Computed values

* bare Cu(111) slab, reaction Cu(hfac)2 → Cu(hfac)* + hfac* (Cu(hfac)2 = bis(hexafluoroacetylacetonato)copper) at a full inhibitor layer of aniline (bound by aniline → C6H6N* + ½ H2; 5.4 per nm²), surface cell area 1.48 nm², p = 10 Pa: transition-state theory on r²SCAN+rVV10 (remark: not checked against measurements; a lower path may exist; an inhibitor lifts off the surface, over an unknown barrier; crowded by its periodic images; from a constrained structure, not a true saddle; includes a rearrangement of the surface; the inhibitors move aside, over an unknown barrier; with estimated vibrations) log10 of the prefactor of the reaction from the adsorbed state in s⁻¹ (250 °C) 14.0, log10 of the rate constant of the reaction from the adsorbed state in s⁻¹ (250 °C) -48.2